Calculated properties

Within r²SCAN, Sc5Zn4Ga (P4/mmm) is found to have a net magnetic moment μ of 0.00 μ_B/atom.

RhGeTe4 (C2/m) was studied in r2SCAN+rVV10, where its CIE L* equals 83, its a* coordinate in CIELAB color space equals 0.00, its CIE b* equals 1 and its C* (CIELAB color) equals 1.

CsFeSe₂O₈ (P-3m1, no. 164) was studied in r2SCAN+U, where its net magnetic moment μ equals 0.00 μ_B/atom.

Within r²SCAN, Bi₂RhCoZr₂ (Pm, no. 6) is found to have a hydrostatic pressure coefficient of the energy gap of 3.7 meV/GPa, a calculated volume deformation potential of the band gap aV of -0.49 eV, a calculated logarithmic volume derivative of the minimum direct bandgap of -0.62 eV and a bulk modulus of elasticity of 132 GPa.

Within r2SCAN+U+rVV10, Cu₂Rb₃Cl₇ (Ccce, no. 68) is found to have a largest local spin moment inside an integration sphere of 0.54 μ_B and a ΔE (lowest non-altermagnetic order minus lowest altermagnetic order) of -15 meV per magnetic atom.

Within r2SCAN + SOC, K₇O₂I₂Br (I4/mmm, no. 139) is found to have a r2SCAN+SOC band gap of 1.64 eV.

Within r²SCAN, AuAgZr (Imm2, no. 44) is found to have a stiffness matrix element C11 of 146 GPa, a stiffness matrix element C12 of 143 GPa, a stiffness matrix element C13 of 96.1 GPa, a stiffness matrix element C22 of 172 GPa, a stiffness matrix element C23 of 113 GPa and a stiffness matrix element C33 of 233 GPa.

Within r²SCAN, CuPt₃Co₂ (P4/mmm, no. 123) is found to have a cobalt 3d density of states at the Fermi energy per eV per cobalt atom of 1.06, a platinum 5d density of states at the Fermi energy per eV per platinum atom of 0.36 and a copper 3d density of states at the Fermi energy per eV per copper atom of 0.20.

Within r2SCAN + SOC, Li₈N₂Se (I4₁md, no. 109) is found to have a magnitude of the valence-band spin splitting of 8 meV, a spin-splitting parameter α of the valence band of 0.10 eV Å and a conduction-band spin splitting Δc of 0.00 meV.

NiZrHfAs (P2₁/m, no. 11) was studied in r²SCAN, where its interband contribution to ε2 at 0.5 eV equals 58, its interband contribution to ε2 at 0.75 eV equals 48, its interband contribution to ε2 at 1 eV equals 31, its interband contribution to ε2 at 1.25 eV equals 20, its interband contribution to ε2 at 1.5 eV equals 16 and its interband contribution to ε2 at 2 eV equals 15.

KBaVF6 (P3m1) was studied in r2SCAN+U, where its potassium 3p occupation number per atom equals 6.0, its mean energy of the filled potassium 3p states measured from the valence band edge equals -12.61 eV, its barium 5p occupation number per atom equals 5.9, its mean energy of the filled barium 5p states measured from the valence band edge equals -11.75 eV, its vanadium 3d occupation number per atom equals 2.9 and its mean energy of the filled vanadium 3d states measured from the valence band edge equals -2.43 eV.

RuFe₃Sc₂ (R-3m, no. 166) was studied in r²SCAN, where its principal component of the electric field gradient at the scandium site equals 0.29 ×10²¹ V/m², its (Vxx − Vyy)/Vzz at the Sc site equals 0.00, its magnitude of the Sc quadrupole coupling constant equals 1.54 MHz, its highest-frequency Sc NQR line equals 0.330 MHz, its principal component of the electric field gradient at the iron site equals -5.64 ×10²¹ V/m² and its (Vxx − Vyy)/Vzz at the Fe site equals 0.01.